formula  space group  system  method  remark  result
TaC  Fm-3m  O at a vacancy trap on the C sublattice, oxygen with 6 Ta in its first coordination shell  r2SCAN  -  smallest ħω of the three localized O modes in a rigid host lattice 35 meV; energy quantum of the second-highest of the three localised oxygen vibrations with the host held fixed 35 meV; highest of the three localised-mode energies of oxygen (frozen host) 35 meV
Ru  P6_3/mmc  oxygen hopping between interstitial positions, at the highest-energy transition state for diffusion along [001], O coordinated by 3 Ru  r2SCAN  -  lower O vibrational frequency ħω normal to the jump path in a rigid host lattice 93 meV; higher vibrational energy ħω of O perpendicular to the migration path (host atoms fixed) 93 meV
Mo3Al  Pm-3n  O trapped at a vacancy of Mo, O next to 1 Al and 3 Mo  r2SCAN  -  smallest ħω of the three localized O modes in a rigid host lattice 39 meV; energy quantum of the second-highest of the three localised oxygen vibrations with the host held fixed 49 meV; highest of the three localised-mode energies of oxygen (frozen host) 54 meV
Ni3Al  Pm-3m  O trapped at a vacancy of Al, O next to 4 Ni and 1 Al  r2SCAN  run without spin, though r2SCAN would give the crystal moments  smallest ħω of the three localized O modes in a rigid host lattice 41 meV; energy quantum of the second-highest of the three localised oxygen vibrations with the host held fixed 67 meV; highest of the three localised-mode energies of oxygen (frozen host) 67 meV
Nb  Im-3m  oxygen hopping between interstitial positions, at the highest-energy saddle point for 3D diffusion, O coordinated by 4 Nb  r2SCAN  -  lower O vibrational frequency ħω normal to the jump path in a rigid host lattice 60 meV; higher vibrational energy ħω of O perpendicular to the migration path (host atoms fixed) 60 meV
Pd2Si  P-62m  O trapped at a vacancy of Si, the lowest of the inequivalent Si sites, O next to 1 Si, host Si displaced off the lattice sites  r2SCAN  -  smallest ħω of the three localized O modes in a rigid host lattice 20 meV; energy quantum of the second-highest of the three localised oxygen vibrations with the host held fixed 20 meV; highest of the three localised-mode energies of oxygen (frozen host) 72 meV
RuAl  Pm-3m  O at a vacancy trap on the Ru sublattice, oxygen with 2 Al and 3 Ru in its coordination shell  r2SCAN  -  smallest ħω of the three localized O modes in a rigid host lattice 43 meV; energy quantum of the second-highest of the three localised oxygen vibrations with the host held fixed 48 meV; highest of the three localised-mode energies of oxygen (frozen host) 88 meV